Computed values

InTiPd2 (space group Fm-3m) / r2SCAN / formation energy from the elements -0.62 eV/atom
Pt2Si (space group I4/mmm) / vdW-DF-cx / formation energy from the elements -0.69 eV/atom; vs measured: formation enthalpy -213 kJ/mol (298 K)